Task: estimate the harmonic transition-state theory on optB88-vdW//rev-vdW-DF2 result for the reaction Ni(dmap)2* → Ni(CH3N(CH3)CH2C(CH3)O)(dmap)* + H* on Al/Ni-terminated NiAl(110) precovered with 1.8 CH3CH(CH2)CH3 per nm² (1.64 nm² cell, dmap: 1-dimethylamino-2-propoxide) (remark: the same calculation in rev-vdW-DF2 missed its lab check on clean surfaces' barriers; the barrier may be far too high, as the path may not begin at the reactant's lowest pose; may be too fast, as any rise to the separated fragments isn't counted).
Answer: log10 of the forward rate constant in s⁻¹ (200 °C) -3.2, log10 of the forward rate constant in s⁻¹ (300 °C) -0.4 and log10 of the forward rate constant in s⁻¹ (400 °C) 1.6

Task: estimate the r²SCAN + one-dimensional multiphonon theory with HSE06 coupling result for carbon substituting for oxygen in o-HfO$_{2}$ [No. 29] (O site type: 4 × Hf at mean 2.18 Å, spin polarization 0 μB at q = +2 and 1 μB at q = +1, metastable minimum used for q = +2) (remark: such values missed their lab check badly, and real capture can be far faster).
Answer: direct multiphonon capture cross-section at 300 K (hole capture at charge +1) 1.2e-18 cm²

Q: What does PBEsol on HSE06 geometries give for W on Al's site in wurtzite AlN [P63mc] (charge +1, spin 1, about C3v symmetry, nucleus: W with 5 N at 1.97 to 2.72 Å, part of the defect and with the most spin) (remark: transition-metal guests' couplings missed their lab check; the orbital term is left out, and may be large; the isotropic part lacks core polarization)?
A: The axial ¹⁸³W hyperfine coupling b (A∥ = a + 2b) is 10.7 MHz.

Q: What does rev-vdW-DF2//r²SCAN+rVV10 give for the reaction Ta(NMe2)5 → Ta(NMe2)4* + NMe2* (dissociative adsorption) on bare Rh(111) (0.99 nm² cell) (remark: not checked against measurements; its electronic state is in doubt; r2SCAN+rVV10's magnetism here may be an artefact)?
A: The adsorption energy before reaction (negative if bound) is -1.67 eV, the reaction energy (from the separated reactants to the product) is -1.62 eV and the reaction energy (from the separated reactants to the product, at the best site found) is -2.69 eV.